Calculated properties

r2SCAN gives BaRu2P2 [I4/mmm] a density of 6.69 g/cm³, an energy above competing phases of -240 meV/atom, a cohesive energy of 5.36 eV/atom and a states at Fermi level of 0.32 per eV per atom.